Within r2SCAN meta-GGA, Zr5Sn3O (space group P63/mcm) is found to have a volume per atom of 19.8 Å^3/atom.
CoCrB (space group No. 62) was studied in r2SCAN meta-GGA, where its G equals 155 GPa and its Young's modulus E equals 377 GPa.
HfYAs (space group No. 139) was studied in r2SCAN meta-GGA, where its volume per atom equals 21.9 Å^3/atom.
Within r2SCAN0, zirconium tetrafluoride (space group No. 14) is found to have a formation energy from the elements of -4.18 eV atom⁻¹. As measured, ZrF4 (β, monoclinic, C2/c) has a formation enthalpy of -456.8 kcal/mol (single crystal, 298.15 K).
MnLi2N2 (space group No. 164) was studied in r2SCAN+rVV10, where its maximum local magnetic moment equals 2.67 μ_B, its magnetisation μ0M equals 0.00 T and its ferromagnetic stabilization energy relative to the lowest competing magnetic order equals -1.8 meV per magnetic atom.
CaFe2O4 (space group Pnma) was studied in r2SCAN meta-GGA, where its magnetic moment equals 0.00 μB/atom.
TiMn2NiO6 (space group No. 146) was studied in r2SCAN+rVV10, where its maximum local magnetic moment equals 3.92 μ_B, its magnetisation μ0M equals 0.00 T and its ferromagnetic stabilization energy relative to the lowest competing magnetic order equals -83 meV per magnetic atom.
Within r2SCAN meta-GGA, K3Sc2GaO6 (space group C2/m) is found to have a density ρ of 3.93 g/cm³, a signed distance to the hull of all other phases (positive above) of 79 meV/atom and an E_coh per atom of 5.16 eV atom⁻¹.
PdPtBr4 (space group P-1) was studied in r2SCAN+rVV10, where its density ρ equals 6.39 g/cm³, its signed distance to the hull of all other phases (positive above) equals 22 meV/atom and its E_coh per atom equals 3.07 eV atom⁻¹.
AlCsTe2 (space group No. 140) was studied in r2SCAN meta-GGA, where its magnetic moment equals 0.00 μB/atom.
gadolinium disilicide (space group No. 227) was studied in r2SCAN meta-GGA, where its density ρ equals 6.67 g/cm³, its signed distance to the hull of all other phases (positive above) equals 306 meV/atom, its E_coh per atom equals 4.76 eV atom⁻¹ and its N(EF) equals 0.50 per eV per atom. Experimentally, GdSi2 (phase not stated) has a density of 6.43 g/cm³.
BeNi2V (space group No. 123) was studied in r2SCAN meta-GGA, where its magnetic moment equals 0.00 μB/atom.
potassium germanium bromide (space group No. 63) was studied in r2SCAN+rVV10, where its volume per atom equals 29.6 Å^3/atom.
MnCl2 (space group Pnnm) was studied in r2SCAN+U, where its calculated direct band gap equals 4.08 eV.
Within r2SCAN meta-GGA, fluorite-type In2Pt is found to have a G of 31.4 GPa and a Young's modulus E of 85.8 GPa.
Within PBEsol+DMFT at 600 K with a fixed double counting, paramagnetic, Fe2YGeSi (space group No. 107) (double counting: fixed, kelvin: 600) is found to have an energy gap from paramagnetic DMFT of 0.0 eV, a m*/m_DFT from DMFT of 2.9, a Sommerfeld coefficient γ per formula unit from DMFT of 48.8 mJ/(mol K²), a maximum persistent local moment μ_loc (one Cartesian component, paramagnetic DMFT) of 1.4 μ_B and a maximum DMFT instantaneous local moment √⟨m_z²⟩ of 2.15 μ_B.